At the DFT (LDA) level, a substitutional Ta impurity at the Sc site (Ta_Sc) in Ga8RhSc2 [Cmmm, no. 65] (on 1 of 6 sublattice sites) shows a density of states within about 0.4 eV of the Fermi level of 0.339 states/eV per atom.
At the r2SCAN+SOC level, a substitutional N impurity at the C site (N_C) (site 2 of 2) in CMoTi [R3m, no. 160] (on 1 of 8 sublattice sites) shows a density of states within about 0.4 eV of the Fermi level of 0.672 states/eV per atom.
According to DFT (PBEsol), a neutral Sc-on-Al antisite (8-fold site) in Ca2ScPt4Al3 [P-4m2] (30-atom cell) has a density of states within about 0.4 eV of the Fermi level of 0.529 states/eV per atom.
At the DFT (r2SCAN) level, a substitutional Cu impurity at the Ni site (Cu_Ni) (next to 6 Ni, 3 Pd and 3 Pt) in Ni4Pd2Pt [R3m, no. 160] (doped with 25% copper) shows a density of states within about 0.4 eV of the Fermi level of 0.810 states/eV per atom, a spin polarisation near the Fermi level of -57.27 %, a net spin moment of the cell of 3.053 μB and a largest spin moment on one atom of 0.998 μB.
According to DFT (PBEsol), BaGa2Ge2 [Cmcm, no. 63] has a density of states within about 0.4 eV of the Fermi level of 0.193 states/eV per atom.
According to r2SCAN+SOC, AsCuPd5 [P4/mmm, no. 123] has a density of states within about 0.4 eV of the Fermi level of 0.568 states/eV per atom.
According to HISS, Ir2NiSi2 [C2/m, no. 12] has a density of states within about 0.4 eV of the Fermi level of 0.339 states/eV per atom.
According to DFT (LDA), a neutral As monovacancy (V_As) (site 1 of 2) in Al4As3N [C2, no. 5] (supercell of 48 atoms) has a density of states within about 0.4 eV of the Fermi level of 0.093 states/eV per atom.
At the DFT (r2SCAN) level, a substitutional Pb impurity at the Au site (Pb_Au) in L12 AuCu3 (on 1 of 8 sublattice sites) shows a density of states within about 0.4 eV of the Fermi level of 0.278 states/eV per atom.
At the DFT (r2SCAN) level, Br substituting for Se (next to 3 Ta) in a sheet of VTaCSe2 (12.5% Br) shows a density of states within about 0.4 eV of the Fermi level of 0.294 states/eV per atom.
According to DFT (PBEsol), a neutral Ag monovacancy (V_Ag) in AgSiSr [P63/mmc, no. 194] (supercell of 24 atoms) has a density of states within about 0.4 eV of the Fermi level of 0.771 states/eV per atom.
At the AM05 level, Pb2Pd3Te2 [Pmmn, no. 59] shows a density of states within about 0.4 eV of the Fermi level of 0.334 states/eV per atom.
At the DFT (PBEsol) level, BaSrRu2O6 [Imm2] shows a density of states within about 0.4 eV of the Fermi level of 0.566 states/eV per atom, a spin polarisation near the Fermi level of -6.33 %, a largest spin moment on one atom of 1.145 μB and an energy of mixing from SrRuO3 and BaRuO3 in the Imma structure of 10.13 meV/atom.
According to rMGGAC, Al4OsRu [Pmc21, no. 26] has a density of states within about 0.4 eV of the Fermi level of 0.360 states/eV per atom.
According to DFT (PBEsol), a substitutional Hf impurity at the vanadium site (Hf_V) (13-fold site) in PV2 [Pnma, no. 62] (on 1 of 16 sublattice sites) has a density of states within about 0.4 eV of the Fermi level of 0.786 states/eV per atom.
At the hybrid DFT (HSE06) level, Ag2In9Pb [Cm, no. 8] (short dopant–dopant distance) shows a density of states within about 0.4 eV of the Fermi level of 0.387 states/eV per atom.